(0001)-oriented rhombohedral antimony surface by r2SCAN meta-GGA => non-dissociative H2O adsorption energy with the r2SCAN functional -0.12 eV